Task: estimate the DFT (PBEsol) result for a neutral Ni-on-Ge antisite (site 2 of 3) in SrNiGe2 in P2/m (32-atom cell).
Answer: DOS near EF (about ±0.4 eV) 0.521 states/eV per atom

Task: estimate the HLE16 result for triclinic Al2Se2S in P1.
Answer: hole conductivity effective mass (directional harmonic mean) 1.494 m₀

Q: What does r²SCAN+D3(BJ) give for the neutral sulfur vacancy (site 8 of 9) in trigonal Hf3Zr2S9Se in P3m1 (45-atom host supercell)?
A: The average nearest-neighbor outward relaxation at the defect site is 0.304 Å and the maximum displacement of a host atom from its unrelaxed position is 0.321 Å.

Q: What does HSE06 hybrid DFT give for the neutral iridium vacancy in rhombohedral Ba2IrCu in R3m (28-atom host supercell)?
A: The DOS near EF (about ±0.4 eV) is 0.491 states/eV per atom.